First-principles data

According to HSEsol+SOC, zirconium incorporated on the niobium sublattice (7-fold site) in orthorhombic Nb₂B₃ (Cmcm) (25% Zr doping) has an average DOS within approximately ±0.4 eV of the Fermi level of 0.229 states/eV per atom. According to GGA-PBEsol, a neutral cerium vacancy (6-fold site) in hexagonal CePt₄B (P6/mmm) (simulation box of 36 atoms) has a total spin moment m_s of the cell of 1.935 μ_B and a largest single-site spin moment (m_max) of 0.432 μ_B. At the AM05 level, tin incorporated on the magnesium sublattice (next to 3 Mg, 3 Pd and 1 Zn) in trigonal Mg₆Pd₂Zn (P3̄m1) (1 out of 24) shows an average DOS within approximately ±0.4 eV of the Fermi level of 0.306 states/eV per atom. At the HISS level, trigonal Au₅In₂Sb₂(112̄0) surface (P3̄m1) (film thickness 4.1 Å) (remark: doubtful: it includes the strain energy of another functional's geometry) shows a specific surface energy of 0.47 J/m^2. According to r2SCAN+D3(BJ), a neutral hafnium self-interstitial in orthorhombic ordered Hf₀.₂₅Zr₀.₇₅O₂ (C222) (36-atom simulation cell, with respect to the elemental phases) (remark: doubtful: it includes the strain energy of another functional's geometry) has a formation energy E_f of 3.82 eV. At the GGA-PBEsol level, zinc incorporated on the copper sublattice in orthorhombic Cu₂GeS₂Se (Imm2) (1 out of 10) shows a substitution energy of -0.19 eV. At the WC level, potassium incorporated on the strontium sublattice (12-fold site) in monoclinic Sr₃Pt₄Ge₂ (C2/m) (1 out of 9) shows an average DOS within approximately ±0.4 eV of the Fermi level of 0.430 states/eV per atom. According to BLYP, germanium incorporated on the bismuth sublattice in rhombohedral CsLi₂BiBr₆ (R3̄) (1 out of 4) (remark: doubtful: it includes the strain energy of another functional's geometry) has a substitution energy of 1.55 eV.